| Crystal | Symmetry | System | Functional | ΔEf [eV/atom] |
|---|---|---|---|---|
| Ru2TaLu | Fm-3m, cubic | - | r2SCAN meta-GGA | -0.5 |
| IrCd15O8Te8 | P1, triclinic | - | r2SCAN meta-GGA | -0.7 |
| ZnK4As2 | R-3m, rhombohedral | - | r²SCANh | -0.6 |
| AlZn3Pt4 | I4/mmm, tetragonal | - | r²SCAN+rVV10 | -0.8 |
| RhNiAs6 | C2/m, monoclinic | - | r²SCAN+rVV10 | -0.3 |
| Sn8Cd7Cu16SrS32 | I-42m, tetragonal | - | r²SCANh | -0.6 |
| In32PdAs7P24 | Cm, monoclinic | - | r²SCAN+rVV10 | -0.3 |
| PtLi | P-6m2, hexagonal | - | r2SCAN meta-GGA | -0.6 |
| MnNiCuO4 | Imma, orthorhombic | - | r²SCAN+U | -1.4 |
| Ga4Cu4Ti3 | Immm, orthorhombic | - | r2SCAN meta-GGA | -0.3 |
| Ir3ThSi2 | P6/mmm, hexagonal | - | r²SCAN+rVV10 | -1.0 |
| NaCl-type ThGe | - | - | GGA-PBEsol | -0.8 |
| GaTa16C8As7 | P-6m2, hexagonal | - | r2SCAN meta-GGA | -0.6 |
| Al2Ti3 | R-3m, rhombohedral | - | r2SCAN meta-GGA | -0.4 |
| Mo3KTe3 | P63/m, hexagonal | - | r2SCAN meta-GGA | -0.6 |
| Ga12MgY4 | Im-3m, cubic | - | r²SCAN+rVV10 | -0.5 |
| SrCuF4 | I4/mcm | - | r²SCAN+U+rVV10 | -3.1 |
| AgLa4 | I4/m, tetragonal | - | r2SCAN meta-GGA | -0.1 |
| Ta6Zr6N | Fd-3m, cubic | treated as non-magnetic | r2SCAN meta-GGA | -0.2 |
| AuGeAs | C2 | - | r²SCAN+rVV10 | -0.1 |
| NaSbBr4 | C2/c, monoclinic | - | r²SCAN+rVV10 | -1.0 |
| BePrN | Cmcm, orthorhombic | - | r²SCAN+rVV10 | -1.1 |
| Mg3Te2Se | Cmc21, orthorhombic | - | r²SCAN+rVV10 | -1.2 |
| Sn2Cs2O3 | I213, cubic | - | r2SCAN meta-GGA | -1.6 |